DFT results

- Mo(110) with adsorbed CHCHCC: rev-vdW-DF2 (remark: this method missed its lab check) formation energy relative to CH4(g) and H2(g) 3.07 eV
- dissociation of Mo(HCl)(NH)Cl4* into Mo(NH)Cl4* and HCl* on Mo/N-terminated β-Mo2N(001): harmonic transition-state theory on rev-vdW-DF2 (remark: this method missed its lab check on barriers) lg(k_fwd/s⁻¹) at 200 °C 7.4, lg(k_fwd/s⁻¹) at 300 °C 8.2, lg(k_fwd/s⁻¹) at 400 °C 8.8, log10 of the backward rate constant in site⁻¹ s⁻¹ at 300 °C and unit coverages -6.2
- amorphous Ga-Zn-O with Ga:Zn = 5:1, O atom (bonded to 3 Ga at 1.89 to 2.00 Å), quenched sample no. 1, free of defects: r2SCAN with semicore states (remark: such values missed their lab check; a learned potential made the glass) ¹⁷O NMR quadrupolar coupling parameter C_Q 5.68 MHz
- hydroxylated monoclinic HfO2(001), with 7.6 bridging OH per nm², reaction O-H* + O-Hf(NEtMe)3* → (O)2Hf(NEtMe)2* + HNEtMe (later ligand exchange; following O-H* + Hf(NEtMe)4 → O-Hf(NEtMe)3* + HNEtMe; the grafted Hf is bonded to two O and one OH of the surface), 1.06 nm² cell: RPBE//r2SCAN+rVV10 (remark: r2SCAN+rVV10 missed its lab check on barriers) forward activation energy 0.28 eV, E_a,rev (from adsorbed products) 1.16 eV, E_a,overall incl. desorption (largest energy increase from any state to a later one) 0.28 eV